{"formula": "Ti(NH3)CpCl adsorbed on N/Ti-terminated TiN(100)", "xc": "r²SCAN+rVV10//rev-vdW-DF2", "remark": "the same calculation in rev-vdW-DF2 missed its lab check", "formation energy relative to Ti(s), CH4(g), HCl(g), NH3(g) and H2(g) [eV]": 1.81}
{"formula": "amorphous phase of In-Ga-Zn-O with 4:1:1 cation stoichiometry", "case": "O atom (bonded to 4 In; 2.89 Å from the defect) at interstitial H (charge -1; as a hydroxyl; nearest metals Ga at 2.4 Å, In at 2.7 Å, In at 2.7 Å, In at 2.9 Å and In at 3.1 Å)", "xc": "r²SCAN", "remark": "not checked against measurements; a learned potential made the glass; metals trap two of the electrons, and in HSE06 such forms are almost never as stable as charge +1; includes a lasting rearrangement of the glass; without the cell's charged background, about 0.2 eV higher per unit of positive charge; with the core hole its sign may differ", "O 1s binding energy shift in the initial-state approximation, relative to the O mean in the pristine film [eV]": 0.12, "initial-state O 1s core-level shift (CLS) from the same atom's binding energy in the pristine structure [eV]": 0.18}
{"formula": "OH on InP(100) (2×2) with P dimers each bearing a single H", "case": "undissociated, 0.72 molecules/nm²", "xc": "r²SCAN+rVV10", "remark": "a bond of the surface opens", "Bader net charge on the adsorbed molecule or its fragments [e]": -0.70, "adsorption-induced change in vacuum level, ΔE_vac [eV]": 0.15, "absolute net spin population of the adsorbate from Hirshfeld analysis [μ_B]": 0.07}
{"formula": "gas-phase ligand-exchange reaction Pt(CH2CHCH2)2 + SiCl(CH3)3 → Pt(CH2CHCH2)Cl + Si(CH2CHCH2)(CH3)3", "xc": "ωB97M-V//ωB97X-D3(BJ)", "Eckart κ(T) for the highest transition state at T = 100 °C": 1, "Eckart κ(T) for the highest transition state at T = 200 °C": 1, "Eckart κ(T) for the highest transition state at T = 300 °C": 1, "Eckart κ(T) for the highest transition state at T = 400 °C": 1}